First-principles data

| Crystal | Space group | System | Theory | Quadrupole coupling constant C_Q(²⁷Al) [MHz] | N↑ − N↓ in the atom's Voronoi cell [electrons] |
|---|---|---|---|---|---|
| alpha-Al2O3 | R-3c | Ca on Al's site next to N on O's site, charge -1, spin 1/2, about C1 symmetry, nucleus: Al with 1 N at 1.86 Å and 5 O at 1.87 to 2.01 Å, 1.86 Å from the atom with the most spin | PBEsol on HSE06 geometries | -9.30 | 0.001 |
| wurtzite AlN | P63mc | Ni on Al's site, charge -1, spin 1, about Cs symmetry, nucleus: Al with 4 N at 1.89 to 1.90 Å, 4.95 Å from the atom with the most spin | r²SCAN on HSE06 geometries | 0.75 | 0.002 |